Calculated properties

amorphous 41.2B2O3-47.3SiO2-11.5Na2O (mol%) was studied in r²SCAN with HSE06's shift (remark: a learned potential made the glass), where its calculated Tauc band gap equals 7.41 eV and its n(633 nm) equals 1.477.